First-principles data

formula; space group; functional; result
LuHfTaO6; C2/c; PBE; net magnetic moment 0.0 μB/atom
SrCa2Zn3Pb3; P3m1; r2SCAN; formation energy -0.5 eV/atom